First-principles data

Crystal	Symmetry	System	Functional	Remark	Result
Rb2KAu3Bi2	R-3m	-	PBEsol	-	lowest Γ-point phonon frequency excluding acoustic modes (imaginary reported as negative) 14.81 cm-1
Ca4Zr3O10	I4/mmm	-	r2SCAN+rVV10	-	effective mass of electrons 0.55 m_0
Co3In2	P4/mmm	-	MACE-MPA-0 (machine-learned potential)	-	bulk modulus B 132 GPa
triclinic Ga2ZnSeTe3	P1	P1 order with 42% unlike pairs	r²SCAN	-	configurational energy relative to the ordered P1 structure containing 50% unlike pairs 3.588 meV/atom
SrIrGaO6	P312	-	HSE06	doubtful	theoretical direct gap Eg,dir 0.888 eV
tetragonal InBa2SbO6	P4/mmm	-	r²SCAN	doubtful	direction-averaged hole mass mh (harmonic mean) 0.632 m_0
orthorhombic SnBa3S4	Pmm2	-	r²SCAN	-	formation energy -1.92 eV atom⁻¹
orthorhombic CsPbBr3	Pnma	-1.5% biaxial strain in the (010) plane	HSE06@PBE	-	theoretical energy gap 3.55 eV
monoclinic CdLi2SiS2Se2	C2	-	HSE06	-	cell volume per atom 22.1 Å³ per atom
trigonal RhIrBaO6	P312	at 2 GPa	optPBE-vdW	-	theoretical energy gap 0.00 eV
orthorhombic Mn2SrN3	Cmcm	-	PBEsol+DMFT	-	max. long-lived d moment (PM state) 0.488 μ_B; largest instantaneous d-shell moment m_inst 1.985 μ_B; quasiparticle mass renormalization 1.554
Co5Fe3	Cmmm	-	MEAM (force field)	without LO-TO splitting	highest optical phonon frequency at Γ 312 cm-1
antiperovskite Co3FeN	-	+2.4% uniaxial strain along [110]	PBEsol	-	theoretical energy gap 0.00 eV
HfMoVS6	P312	-	r2SCAN+D3(BJ)	-	net magnetization 0.33 μB/atom
monoclinic CrCuSrS3	P21/m	spins up-down-up-down	LDA	-	highest spin moment of any atom 2.798 μ_B; magnetic energy difference ΔE vs. the FM-start calculation 18.09 meV per Cr atom
C8H26Al2N4	P-1	+2% biaxial strain in the (001) plane, other dimensions held	r2SCAN+D3(BJ)-ATM	-	direction-averaged hole mass mh (harmonic mean) 3.217 m_0; E_strained − E_unstrained 0.414 meV/atom; average in-plane stress (tensile positive) 0.374 GPa